We ran WC on Y4Te3Se2S2 in C2 (remark: doubtful: it includes the strain energy of another functional's geometry) and found that its E_mix (ref. Y4Te3S4 and Y4Te3Se4, both C2/m) is 13.09 meV/atom.